Simulation summary

BEEF-vdW run on Mg₇In [Fm3̄m, #225], Pb_In, 1 in 8 finished: D(E) averaged from about 0.4 eV below to about 0.4 eV above E_F = 0.426 states/eV per atom
rMS-RPBEl run on LaZrNi8B2 [P6/mmm], neutral B vacancy, 36-atom cell, from the pure elements (remark: doubtful: it includes the strain energy of another functional's geometry) finished: defect formation energy = 1.11 eV